DFT results

compound	symmetry	case	method	remark	highest phonon wavenumber at q = 0 (without LO–TO splitting) [cm^-1]
Pt6AuAs	Fm-3m	on the lattice of Pt6AuSb	PET-OMat-S (machine-learned potential)	without LO-TO splitting	170
Rh$_{2}$In$_{3}$	P-3m1	-1.6% uniaxial strain along [0001]	PET-OMat-S (machine-learned potential)	without LO-TO splitting	202